[PBEsol ΔSCF on r2SCAN+rVV10 geometries] gaseous (2,4-dimethylpentadienyl)(ethylcyclopentadienyl)ruthenium (Ru(EtCp)(dmpd)), C atom (bonded to 3 H and C; C-C 1.50 Å; one of 2 alike), molecule in isolation (remark: its lab check passed, but lacked some of these elements): core-level C 1s binding energy (from the vacuum level, calibrated to one measured line) = 290.27 eV, core-level C 1s binding-energy shift (relative to C bonded to 4 H in gaseous CH4) = -0.57 eV
[r2SCAN+rVV10 on rescaled r2SCAN geometries] OsAl in Pm-3m, C trapped at a vacancy of Al, C next to 4 Os and 1 Al, including the vacancy's formation, C taken from diamond, removed Al referred to the pure element (remark: not checked against measurements): solution energy (without zero-point energy) = 4.10 eV
[r2SCAN+rVV10] Al dopant on the Hf site at the 180° (100) domain wall in orthorhombic Pca2_1 Hf0.5Zr0.5O2, with the tetragonal pattern reversed and the polar layers in register, cations ordered in planes that alternate along c, charge -1, defect at (0, 0, 0) of the non-polar parent's cell, one defect per 51 Å² of wall, wall moving with oxygen crossing the cation plane (remark: not checked against measurements; the wall slides freely from some places; uncorrected for its images' field, which can attract the wall): highest overall climb for the wall to pass the defect (easier direction) = 0.383 eV, highest overall climb for the wall to pass the defect (harder direction) = 0.540 eV
[r²SCAN] non-crystalline In-Zn oxide of metal composition In:Zn = 1:3, O atom (bonded to 2 In and 2 Zn; 3.14 Å from the defect) at an O vacancy holding one H (charge +1; as H on metal; the missing O was bonded to 2 In and 1 Zn; nearest metals Zn at 1.8 Å, In at 2.1 Å, Zn at 2.7 Å, In at 2.7 Å and Zn at 2.9 Å) (remark: not checked against measurements; a learned potential made the glass; includes a lasting rearrangement of the glass; without the cell's charged background, about 0.2 eV higher per unit of positive charge; with the core hole its sign may differ): initial-state O 1s binding-energy shift (relative to its element's mean in the defect-free film) = 0.17 eV, initial-state O 1s binding-energy shift (relative to the same atom without the defect) = -0.04 eV
[RPBE on rescaled rev-vdW-DF2 geometries] C in place of one Si atom 0.3 Å below the Si-terminated C49-TiSi2(021) surface, axes a < c < b, C relaxes off the site (remark: the same calculation in rev-vdW-DF2 missed its lab check on pure metals; the real surface would probably be partly covered by its own adatoms): substitution energy (C taken from gaseous CH4 minus 2 H2, Si returned to solid Si) = 3.03 eV, segregation energy (from the like site 5.1 Å deep, negative if this site is favored) = -1.45 eV
[transition-state theory on RPBE//r2SCAN+rVV10] otherwise H-covered Si(001)-2×1, reaction SiH3CH3(g) → SiH3* + CH3* (dissociative adsorption; SiH3 goes to the Ge atom and CH3 to the Si atom) at neighbouring atoms of two dimers in one row (bare Si and bare Ge), 2.36 nm² cell (remark: r2SCAN+rVV10 missed its lab check on barriers): log10 of the rate of crossing the barrier in s⁻¹ (from the gas at 1 Torr, per free site, 400 °C) = -6.9, log10 of the rate of crossing the barrier in s⁻¹ (from the gas at 1 Torr, per free site, 600 °C) = -4.9, log10 of the rate of crossing the barrier in s⁻¹ (from the gas at 1 Torr, per free site, 800 °C) = -3.6, log10 of the rate of crossing the barrier in s⁻¹ (from the gas at 1 Torr, per free site, 1000 °C) = -2.7
[r2SCAN+rVV10] HCl on Si(100)-(2×1) with each dimer atom capped by a single Cl, intact molecule, surface coverage 0.85 nm^-2 (remark: not checked against measurements): adsorption energy (negative if bound) = -0.16 eV
[HSE06-D3(BJ)//r2SCAN+rVV10 with a ωB97M-V cluster correction] amorphous SiO2 with a surface OH concentration of 4.1 × 10¹⁴ cm⁻², etch step (*O)SiF3 + FNO(g) → *ONO + SiF4(g) (FNO breaking the last Si-O back bond; once the site has reacted with 2 HF), initial coordination shell of the reacting Si: 3 F at 1.56, 1.57 and 1.57 Å plus 1 O at 1.60 Å, scissile bond 1.60 Å, supercell area 1.45 nm² (remark: r2SCAN+rVV10 missed its lab check on barriers; a lower path may exist; one patch of a glass that a learned potential made; one site of one small amorphous model; the surface is metastable, as it has a lower form): activation barrier (from the adsorbed state) = 0.35 eV, transition-state energy (relative to the separated reactants) = 0.00 eV, reverse barrier (from an intermediate) = 0.29 eV, overall barrier (largest rise from any state to a later one, desorption included) = 0.41 eV
[DD-r2SCAN] MgO in Fm-3m, Ti on Mg's site, in its lowest form at each charge (remark: not checked against measurements): relaxation volume (charge 0) = 4.2 Å³
[TASK on r2SCAN geometries] heavily doped InP (F-43m) with 3.7% substitution of In by Cd ([Cd] = 7.3×10²⁰ cm⁻³), non-SOC calculation, ordered array of charge-neutral dopants, undoped r2SCAN+rVV10 cell parameters (remark: the same calculation in HSE06 missed its lab check): rise of the absorption edge = 0.319 eV, optical effective mass of the holes = 0.512 m_e, unscreened plasma energy = 1.40 eV
[PBE0-D4//rev-vdW-DF2] solid Y(C2H12B2N)3(thf) (C2H12B2N has SMILES [BH3-][N+]([BH3-])(C)C), molecular crystal, space group Pca21, 8 formula units per primitive cell (remark: the same calculation in rev-vdW-DF2 missed its lab check on differences between like compounds): static sublimation energy (no vibrations) = 114.8 kJ/mol, sublimation enthalpy at 298 K (estimated as the static energy minus 2RT) = 109.9 kJ/mol, D4 dispersion part of the static sublimation energy = 121.5 kJ/mol
[ωB97M-V//ωB97X-D3(BJ)] gas-phase dissociation SiI(OMe)2⁻ → SiI(OMe)⁻ + OCH3 (remark: not checked against measurements): dissociation energy at 0 K = 4.52 eV
[RPBE//rev-vdW-DF2] SiI3N(C(CH3)(NCH3))(CH3) adsorbed on Si-terminated IrSi(011) (axes b < a < c) (remark: the same calculation in rev-vdW-DF2 missed its lab check; a lower, chelated state may have been missed): adsorption energy (negative if bound) = 0.37 eV, formation energy (against CH4(g), NH3(g), SiH4(g), HI(g) and H2(g)) = 3.68 eV
[harmonic transition-state theory on r2SCAN+rVV10//rev-vdW-DF2] dissociation of adsorbed CH3C(O)CHC(CH2)O into CH3CCHC(CH2)O* and O* on Si-terminated NiSi2(111) (remark: the same calculation in rev-vdW-DF2 missed its lab check on barriers): log10 of the forward rate constant in s⁻¹ (200 °C) = 2.6, log10 of the forward rate constant in s⁻¹ (300 °C) = 4.2, log10 of the forward rate constant in s⁻¹ (400 °C) = 5.4, log10 of the backward rate constant in s⁻¹ (300 °C, per site at unit coverages) = 2.7
[rev-vdW-DF2] SiCl2 adsorbed on Ni/Si-terminated NiSi(111) precovered with 13.0 Si per nm², 1.16 nm² cell (remark: this method missed its lab check on clean surfaces): adsorption energy (negative if bound) = -2.10 eV, change in adsorption energy from the clean surface (positive if weaker) = 0.30 eV
[HSE06] zinc-blende GaAs in F-43m, interstitial Ru, in its lowest form at each charge: change in formation energy at a hydrostatic volume change of -1.5% (charge +2, Fermi level at the valence band top) = 44 meV, change in formation energy at a hydrostatic volume change of +1.5% (charge +2, Fermi level at the valence band top) = -39 meV, change in formation energy at -2% biaxial strain in the (001) plane in the most favourable orientation (charge +2, Fermi level at the valence band top) = 230 meV, change in formation energy at +2% biaxial strain in the (001) plane in the most favourable orientation (charge +2, Fermi level at the valence band top) = 216 meV, change in formation energy at -1% strain under uniaxial stress along [110] in the most favourable orientation (charge +2, Fermi level at the valence band top) = 134 meV, change in formation energy at +1% strain under uniaxial stress along [110] in the most favourable orientation (charge +2, Fermi level at the valence band top) = 52 meV